Calculations on the cation-first AlAs-on-GaAs heterojunction at a strain of +0.5% with r²SCAN (remark: positive if it keeps its carrier in the second material) yield a valence-band lineup of 0.466 eV and a ΔE_c of 0.414 eV.